Q: What does r²SCAN+rVV10 give for one adsorbed Sb atom on the bare (10-10) surface of AlN (remark: not checked against measurements)?
A: The atomic adsorption energy with respect to the isolated atom (negative means binding) is -2.308 eV.

Q: What does PBEsol ΔSCF on r²SCAN+rVV10 geometries give for a Si atom (in a molecule with no bond to the surface; bonded to 2 H and 2 N) of intact adsorbed SiH2(NMe2)2 on SiO2(101) (α-cristobalite, single SiOH: 4.9 nm⁻²) (θ = 0.61 nm⁻²) (remark: not checked against measurements)?
A: The core-level Si 2p3/2 binding-energy shift (relative to Si bonded to 2 H and 2 N in gaseous SiH2(NMe2)2) is 0.46 eV.

Task: estimate the binary-encounter-Bethe (BEB) theory on G0W0 levels//ωB97X-D3(BJ) result for gaseous RhH2F (name: fluorodihydridorhodium) (remark: not checked against measurements; a species has a lower, rearranged form).
Answer: total electron-impact ionization cross section Q_ion(100 eV) 8.31 Å², total electron-impact ionization cross section Q_ion(200 eV) 7.04 Å², total electron-impact ionization cross section Q_ion(500 eV) 4.40 Å² and total electron-impact ionization cross section Q_ion(1000 eV) 2.73 Å²

Q: What does transition-state theory with Eckart tunneling on r²SCAN-D4//ωB97X-D3(BJ) give for the homogeneous gas-phase protolytic reaction between AlH(CH3)2 and PH3 producing Al(CH3)2(PH2) and H2 (remark: the same calculation in ωB97M-V missed its lab check on rates)?
A: The log10 of the high-pressure-limit rate constant (cm³ molecule⁻¹ s⁻¹) at 100 °C is -18.5, the log10 of the high-pressure-limit rate constant (cm³ molecule⁻¹ s⁻¹) at 200 °C is -17.5, the log10 of the high-pressure-limit rate constant (cm³ molecule⁻¹ s⁻¹) at 300 °C is -16.8 and the log10 of the high-pressure-limit rate constant (cm³ molecule⁻¹ s⁻¹) at 400 °C is -16.2.

Task: estimate the rev-vdW-DF2 result for the reaction (CH3)2NNH2* → N(CH3)2* + NH2* on Ir(111) precovered with 1.9 hfac per nm² (1.61 nm² cell, hfac: hexafluoroacetylacetonate) (remark: this method missed its lab check on clean surfaces' barriers; any barrier to entering the layer is left out).
Answer: transition-state energy referenced to the vapour-phase reactant -1.86 eV

Q: What does HISS give for the Hf_In–W_In complex in InGaZnO4 (IGZO) (space group P2/m) (ordered cations, on the In site with 6 O neighbours (mean 2.19 Å) and the In site with 6 O neighbours (mean 2.19 Å), spin 1 μB at q = +3 and 2 μB at q = +2, metastable configuration at q = +3) (remark: the pair isn't bound at some charges)?
A: The offset ΔQ of the potential energy curve minima for charge states +3 and +2 is 2.18 amu^½ Å and the maximum atomic displacement between charge states +3 and +2 is 0.11 Å.

Task: estimate the RPBE on r²SCAN geometries result for Ga diffusion via vacancies in ScAl (space group Pm-3m) (Ga substituting for Sc together with an Sc vacancy as the initial state, whose lowest-energy solute-vacancy complex places Ga on an Al site) (remark: not checked against measurements; the whole cell distorts, so it may depend on the cell's size; an upper bound; activation energies built on it missed their lab check).
Answer: Em (3D) 1.16 eV and maximum saddle-point energy of the dopant-moving jumps, with the lowest dopant–vacancy pair as zero 0.95 eV

Q: What does LDA on r²SCAN+rVV10 geometries give for wurtzite Al0.67Sc0.33N(0001) sandwiched between short-circuited Ru(0001) electrodes (8 cation planes thick, ordered alloy with zigzag chains of the rarer cation, hcp Ru strained to fit the film, abrupt single-domain model, with 1/3 N removed for each outermost cation at its top interface, polarized toward the top interface) (remark: not checked against measurements)?
A: The out-of-plane electric field E_film (negative if opposed to the polarization P) is -2.8 MV/cm.